r2SCAN gives Cu_i point defect near the interface of a-Al2O3 on a-InGa3Zn2O8 (1.0 Å into the amorphous InGa3Zn2O8 from interface 2, bonded to 4 O at charge +3, bonded to 2 O at charge +1, Fermi level at the VBM of amorphous InGa3Zn2O8, against fcc Cu) (remark: one site in one model; includes a wider rearrangement of the stack; the defect moves or rebonds away from this site; not converged with the cell's size; not checked against measurements) a ΔH_f (q = +3) of -2.55 eV and a ΔH_f (q = +2) of -2.38 eV.